Simulation summary

Q: What does r2SCAN give for hcp tin?
A: The lowest optical phonon at the zone centre (negative if imaginary) is 23.20 cm⁻¹.

Q: What does MACE-MPA-0 (machine-learned potential) give for AgTe3 (silver telluride) in #229?
A: The lowest optical phonon at the zone centre (negative if imaginary) is 55.01 cm⁻¹.

Task: estimate the CHGNet 0.3.0 (machine-learned potential) result for HfCa2GeO6 in #123.
Answer: lowest optical phonon at the zone centre (negative if imaginary) -185.9 cm⁻¹

Task: estimate the GFN1-xTB (tight binding) result for zinc-blende InAs in F-43m (-2% biaxial strain in the (001) plane).
Answer: lowest optical phonon at the zone centre (negative if imaginary) 231.2 cm⁻¹

Task: estimate the PET-OMat-S (machine-learned potential) result for HfCrN2 (hafnium chromium nitride) in #187.
Answer: lowest optical phonon at the zone centre (negative if imaginary) 186.8 cm⁻¹

Q: What does SevenNet-l3i5 (machine-learned potential) give for Mn3Fe3Ge2 (manganese iron germanide) in #166?
A: The lowest optical phonon at the zone centre (negative if imaginary) is 84.13 cm⁻¹.

Q: What does PET-OMat-S (machine-learned potential) give for RuCo2Si6 in P-3m1?
A: The lowest optical phonon at the zone centre (negative if imaginary) is 104.2 cm⁻¹.

Task: estimate the PBEsol result for sinoite (disilicon dinitride oxide) (+2% [001] uniaxial strain).
Answer: lowest optical phonon at the zone centre (negative if imaginary) 160.5 cm⁻¹, mean electronic relative permittivity 3.388 and long-wavelength refractive index (mean over directions) 1.841
As measured, unstrained Si2N2O (sinoite, Cmc21) has a refractive index of 1.74 (at 589 nm, least principal value).

Task: estimate the optB88-vdW result for zinc germanium nitride (ZnGeN2) in #160 (at the lattice parameters of ZnSiN2).
Answer: lowest optical phonon at the zone centre (negative if imaginary) 104.3 cm⁻¹

Task: estimate the GFN1-xTB (tight binding) result for wurtzite BP in P63mc (+1.5% uniaxial strain along [11-20]).
Answer: lowest optical phonon at the zone centre (negative if imaginary) 190.7 cm⁻¹

Q: What does SevenNet-0 (machine-learned potential) give for Zn2SSe in P3m1 (+2% biaxial strain in the (0001) plane, other dimensions held)?
A: The lowest optical phonon at the zone centre (negative if imaginary) is 68.05 cm⁻¹.

Task: estimate the EAM (force field) result for Cu2AuAl in Fm-3m (at 5 GPa).
Answer: lowest optical phonon at the zone centre (negative if imaginary) 161.8 cm⁻¹